ωB97M-V//ωB97X-D3(BJ) run on gas-phase reaction MoO2Br2 + SiCl(OSiH3)3 → MoO(OSi(OSiH3)3)Br2Cl, second reactant: a molecular model of a chloride; surface modeled: silica (remark: not checked against measurements; another of the model's groups binds in the highest saddle, which may lie too low) finished: activation enthalpy at 298 K relative to the separated reactants on the singlet surface = 74.3 kJ mol⁻¹
ωB97M(2)//PBE0-D3(BJ) run on gas-phase reaction Al(CH3)2Cl → Al(CH2)Cl + CH4 (remark: the same calculation in ωB97M-V missed its lab check on main-group barriers) finished: activation enthalpy ΔH‡ at 298 K, one step = 344.7 kJ mol⁻¹
ωB97M(2)//PBE0-D3(BJ) run on gas-phase reaction Hf(iBu)(OMe)3 → HfH(OMe)3 + Me2C=CH2 (remark: not checked against measurements) finished: ΔH‡_298K for a single step = 133.1 kJ mol⁻¹
CCSD(T)//ωB97X-D3(BJ) run on the gas-phase silylation GeCl4 + Si2H6 → GeCl3SiH3 + SiH3Cl (remark: not checked against measurements; its basis overbinds saddles with such heavy atoms, so the barrier is probably too low) finished: activation enthalpy at 298 K relative to the separated reactants on the singlet surface = 236.1 kJ mol⁻¹
PBE0-D3(BJ) run on gas-phase reaction BiH2(NEt2) → BiH3 + EtN=CHMe (remark: not checked against measurements) finished: ΔH‡_298K for a single step = 235.4 kJ mol⁻¹, entropy change from reactants to transition state at 298 K and 1 bar, one step = -1 J/(mol K)
CCSD(T)//ωB97X-D3(BJ) run on H + RuCl₄ → HCl + RuCl₃ (abstraction, gas phase) (remark: the same calculation in ωB97M-V missed its lab check on activation energies; a ground state's spin is unsure; a far lower saddle may exist; its basis overbinds saddles with such heavy atoms, so the barrier is probably too low) finished: ΔH‡(298 K) from separated reactants on the quartet surface = -175.3 kJ mol⁻¹
CCSD(T)//ωB97X-D3(BJ) run on gas-phase oxidative addition of H₂ to Pt(CH₃)₂(CO)₂ to form PtH₂(CH₃)₂(CO)₂ (remark: the same calculation in ωB97M-V missed its lab check on activation energies; its basis overbinds saddles with such heavy atoms, so the barrier is probably too low) finished: activation enthalpy at 298 K relative to the separated reactants on the singlet surface = 106.5 kJ mol⁻¹
ωB97M(2)//PBE0-D3(BJ) run on gas-phase reaction BiH2(OEt) → BiH + EtOH (remark: not checked against measurements; the products need a change of spin) finished: ΔH‡_298K for a single step = 149.0 kJ mol⁻¹